Simulation summary

| formula | symmetry | case | functional | result |
|---|---|---|---|---|
| CsNSe | No. 38 | - | DFT-PBEsol | formation energy 0.23 eV/atom |
| MnHfSi | No. 194 | - | MACE-MPA-0 (machine-learned potential) | shear modulus (Hill average) 70.06 GPa; Young's modulus (Hill average) 177.9 GPa; elastic constant C11 258.1 GPa; elastic constant C12 104.3 GPa; elastic constant C13 78.32 GPa; elastic constant C33 161.5 GPa |
| YSc₂InN₄ | No. 160 | (0001) plane strained biaxially by -3.6% | DFT-r2SCAN | hole mass (harmonic mean over directions) 0.418 m_e |
| TaMoSe₂Te₂ | No. 187 | (0001) plane strained biaxially by +3.6% | rev-vdW-DF2 | density of states within about 0.2 eV of the Fermi level 0.606 states/eV per atom; mean in-plane stress, positive in tension 4.556 GPa |
| TiNiSi₄ | No. 166 | uniaxial ε_[11̄00] = -4.5%, ε⊥ = 0 | SevenNet-0 (machine-learned potential) | energy relative to the unstrained cell 18.43 meV/atom; uniaxial stress, positive in tension -8.976 GPa |
| MgCdSSe | No. 160 | - | PET-OMat-S (machine-learned potential) | volume 26.5 Å³/atom |
| Rb₃Ta₂NbO₉ | No. 164 | - | DFT-PBE | density 7.024 g/cm³; mean distance to the nearest neighbour 2.203 Å; lattice constant a 5.755 Å; lattice constant c 7.048 Å; mean distance from the Rb site to its 12 nearest neighbours 2.878 Å |
| SnGe2Se3 | P3m1 | - | DFT-PBEsol | bulk modulus 50 GPa |